r2SCAN+rVV10 gives a film of Pb₃O₄ (100) (Pbam) on AlSb (110) (F-43m) a work of separation of 1.64 J/m², a shortest distance across of 1.73 Å and an interface dipole of 0.211 eV. r2SCAN+rVV10 gives a film of Pt (111) (Fm-3m) on Pb (100) (Fm-3m), coincidence cell 2 a work of separation of 2.88 J/m², a shortest distance across of 2.71 Å and a contact potential of 1.96 eV. r2SCAN+rVV10 gives a film of TaN (10-11) (P-62m) on TiGa₃ (112) (I4/mmm) a work of separation of 2.86 J/m², a shortest distance across of 1.98 Å and a contact potential of -0.0322 eV. r2SCAN+rVV10 gives a film of TiPtGe (110) (F-43m) on BaTiO₃ (100) (P4mm) a work of separation of 1.82 J/m², a shortest distance across of 1.99 Å and an interface dipole of 0.345 eV. r2SCAN+rVV10 gives a film of Lu (10-10) (P6₃/mmc) on Si (100) (Fd-3m) (remark: this method failed a lab check: work of separation) a work of separation of 2.96 J/m². r2SCAN+rVV10 predicts that RuAl (110) on top of baddeleyite-structured ZrO₂ (−111) (remark: this method failed a lab check: a work of adhesion's change between two substrates) has a work of separation of 1.53 J/m², a work of adhesion (at most twice the metal's surface energy) of 1.53 J/m² and a contact angle of 116 degrees. r2SCAN+rVV10 gives a film of ThSe₂ (101) (Pnma) on As₂Se₃ (010) (P2₁/c) a work of separation of 0.290 J/m², a shortest distance across of 2.80 Å and an interface dipole of 0.171 eV. Measurements on Ag on SiO2 find a work of adhesion of 0.174 J/m² (1373 K, liquid metal, in He-5%H2, sessile drop). r2SCAN+rVV10 gives Ag (111) on top of rutile-structured SiO₂ (100) (remark: this method failed a lab check: a work of adhesion's change between two substrates) a work of separation of 0.370 J/m², a work of adhesion (at most twice the metal's surface energy) of 0.374 J/m² and a contact angle of 134 degrees. r2SCAN+rVV10 predicts that a film of XeF₄ (10-2) (P2₁/c) on Ge (110) (Fd-3m) has a work of separation of 3.17 J/m², a shortest distance across of 1.73 Å and an interface dipole of 2.34 eV. r2SCAN+rVV10 predicts that Sr (111) on top of HfN (110) has a work of separation of 2.26 J/m², a work of adhesion (at most twice the metal's surface energy) of 0.859 J/m², a contact angle of 0 degrees and a spacing of 2.14 Å. r2SCAN+rVV10 gives R-3 TiNb3O6(11-20) on I-42d CuInS2(101), fit 2 a work of separation of 0.683 J/m², a shortest distance across of 2.22 Å and an interface dipole of -0.516 eV. r2SCAN+rVV10 predicts that I41/amd YSi2(001) on Pm-3n W(100) has a work of separation of 4.06 J/m², a shortest distance across of 2.38 Å and a contact potential of -0.591 eV. r2SCAN+rVV10 predicts that a film of Sn (110) (I4₁/amd) on Fe₃Al (100) (Fm-3m) has a work of separation of 2.72 J/m², a shortest distance across of 2.66 Å and a contact potential of 0.514 eV. r2SCAN+rVV10 gives P63/mmc AlTi4N3(0001) on Pnma CaZrO3(001) (remark: this method failed a lab check: work of separation) a work of separation of 2.46 J/m². r2SCAN+rVV10 gives a film of Y₂C (0001) (R-3m) on V₂GaC (0001) (P6₃/mmc) a work of separation of 3.13 J/m², a shortest distance across of 2.87 Å and a contact potential of -0.196 eV. r2SCAN+rVV10 gives a film of Tc (0001) (P6₃/mmc) on AlF₃ (0001) (R-3c) (remark: this method failed a lab check: work of separation) a work of separation of 1.09 J/m².